Q: What does PBEsol (partly with r2SCAN force constants) + T-matrix and Boltzmann transport give for Hf replacing Ga in zinc-blende GaP (space group F4̄3m, No. 216) (defect charge +1, concentration 1e20 cm⁻³, carrier-phonon scattering not included) (remark: the same calculation in r2SCAN missed its lab check on dopants that give free carriers; the defect's scattering is probably a little low; from a small supercell, whose images affect the defect strongly)?
A: The kL (T = 200 K) is 39.8 W/m-K, the kL (T = 400 K) is 22.7 W/m-K and the kL (T = 600 K) is 16.4 W/m-K.

Task: estimate the PBEsol (partly with r2SCAN force constants) + T-matrix and Boltzmann transport result for H replacing C in 4H-SiC (space group P6₃mc, No. 186) (4H structure, H off-center at the quasicubic C site, 1×10²⁰ defects per cm³ in the +1 charge state, ignoring scattering by free carriers, averaged over crystal directions) (remark: the same calculation in r2SCAN missed its lab check on dopants that give free carriers; the defect's scattering is probably a little low; from a small supercell, whose images affect the defect strongly; rough, as an atom is too loosely held to be harmonic).
Answer: kL (T = 200 K) 167 W/m-K, kL (T = 400 K) 95.8 W/m-K and kL (T = 600 K) 71.4 W/m-K

Q: What does HSE06 (partly with r2SCAN force constants) + T-matrix and Boltzmann transport give for W replacing B in c-BN (defect charge +1, spin moment 2 μB, concentration 1·10²⁰ cm⁻³, neglecting scattering by free electrons and holes) (remark: the same calculation in r2SCAN missed its lab check on dopants that give free carriers; the defect's scattering is probably a little low; leaves out scattering by the defect's spin or reorientation; from a small supercell, whose images affect the defect strongly)?
A: The kL (T = 200 K) is 310 W/m-K, the kL (T = 400 K) is 292 W/m-K and the kL (T = 600 K) is 261 W/m-K.

Q: What does HSE06 (partly with r2SCAN force constants) + T-matrix and Boltzmann transport give for F replacing P in zinc-blende AlP (neutral, off-site F, vacancy–interstitial-like, defect concentration 1×10²⁰ cm⁻³) (remark: the same calculation in r2SCAN missed its lab check)?
A: The kL (T = 200 K) is 60.2 W/m-K, the kL (T = 400 K) is 34.5 W/m-K and the kL (T = 600 K) is 25.3 W/m-K.

Task: estimate the PBEsol (partly with r2SCAN force constants) + T-matrix and Boltzmann transport result for O in an interstitial position in wurtzite AlN (direction-averaged, q = -2, n_def = 1e20 cm⁻³, carrier-phonon scattering not included) (remark: the same calculation in r2SCAN missed its lab check on dopants that give free carriers; the defect's scattering is probably a little low).
Answer: kL (T = 200 K) 135 W/m-K, kL (T = 400 K) 83.0 W/m-K and kL (T = 600 K) 62.4 W/m-K

Q: What does PBEsol (partly with r2SCAN force constants) + T-matrix and Boltzmann transport give for Ni replacing Al in corundum (Al₂O₃) (isotropic average, defect density 1e20 cm-3, -1 charge state, 2 unpaired spins, electron-phonon scattering not included) (remark: the same calculation in r2SCAN missed its lab check on dopants that give free carriers; the defect's scattering is probably a little low; leaves out scattering by the defect's spin or reorientation)?
A: The kL (T = 200 K) is 54.5 W/m-K, the kL (T = 400 K) is 22.4 W/m-K and the kL (T = 600 K) is 14.8 W/m-K.

Q: What does r2SCAN + T-matrix and Boltzmann transport give for Y replacing Ga in wurtzite GaN (defect charge q = 0, n_def = 1 × 10^20 cm^-3, orientation-averaged) (remark: this method missed its lab check)?
A: The kL (T = 200 K) is 171 W/m-K, the kL (T = 400 K) is 98.8 W/m-K and the kL (T = 600 K) is 71.1 W/m-K.

Task: estimate the PBEsol (partly with r2SCAN force constants) + T-matrix and Boltzmann transport result for Sb replacing Si in β-Si₃N₄ (direction-averaged, q = +1, n_def = 1e20 cm⁻³, carrier-phonon scattering not included) (remark: the same calculation in r2SCAN missed its lab check on dopants that give free carriers; the defect's scattering is probably a little low; may not be converged in the phonon mesh; this method makes the pure crystal's conductivity far too high).
Answer: kL (T = 200 K) 78.3 W/m-K, kL (T = 400 K) 48.9 W/m-K and kL (T = 600 K) 36.1 W/m-K

Q: What does HSE06 (partly with r2SCAN force constants) + T-matrix and Boltzmann transport give for Be on In's site in ZnInGaO4 (space group R3m) (ordered model, charge -1, Be relaxed off the site, no free-carrier scattering, 1e20 defects/cm³, averaged over directions) (remark: the same calculation in r2SCAN missed its lab check on dopants that give free carriers; the defect's scattering is probably a little low; the real, disordered material conducts heat much less well)?
A: The kL (T = 200 K) is 33.5 W/m-K, the kL (T = 400 K) is 15.3 W/m-K and the kL (T = 600 K) is 10.0 W/m-K.

Q: What does r2SCAN + T-matrix and Boltzmann transport give for interstitial Na in diamond-cubic Ge (space group Fd-3m) (charge +1, no free-carrier scattering, 1e20 defects/cm³) (remark: this method missed its lab check on dopants that give free carriers)?
A: The kL (T = 200 K) is 70.2 W/m-K, the kL (T = 400 K) is 35.7 W/m-K and the kL (T = 600 K) is 24.0 W/m-K.

Q: What does r2SCAN + T-matrix and Boltzmann transport give for B in an interstitial position in zinc-blende Ge₀.₅Si₀.₅ (space group F4̄3m, No. 216) (ordered host, 1×10²⁰ defects per cm³ in charge state +1, excluding free-carrier scattering) (remark: this method missed its lab check on dopants that give free carriers; the real, disordered material conducts heat much less well)?
A: The kL (T = 200 K) is 120 W/m-K, the kL (T = 400 K) is 61.8 W/m-K and the kL (T = 600 K) is 42.8 W/m-K.

Q: What does r2SCAN + T-matrix and Boltzmann transport give for Zr replacing Ga in monoclinic Ga₂O₃ (octahedral Ga site, +1 charge state, free-carrier scattering neglected, defect concentration 1×10²⁰ cm⁻³, directionally averaged) (remark: this method missed its lab check on dopants that give free carriers; the defect's scattering is probably a little low)?
A: The kL (T = 200 K) is 25.2 W/m-K, the kL (T = 400 K) is 12.0 W/m-K and the kL (T = 600 K) is 7.98 W/m-K.